Calculated properties

Crystal & Symmetry & System & Theory & Mean atomic volume [Å^3/atom] \\
\hline
Ag5Au2 & C2/m & +2% biaxial strain in the (100) plane & EAM (force field) & 17.3 \\
triclinic MoTaTi2C3 & P-1, No. 2 & +1% equibiaxial strain in (010) & GGA-PBEsol & 11.7 \\